We ran r2SCAN shifted to the HSE06 gap on orthorhombic LaTaON₂ [No. 69] and found that its long-wavelength refractive index is 2.98, its high-frequency dielectric constant ε_∞ is 8.91, its index of refraction at 589 nm is 3.42, its zero-frequency electronic birefringence Δn(0) is 0.539, its Δn at 589 nm is 1.104 and its photon energy hν at the 1 per micron onset of direct absorption is 1.67 eV.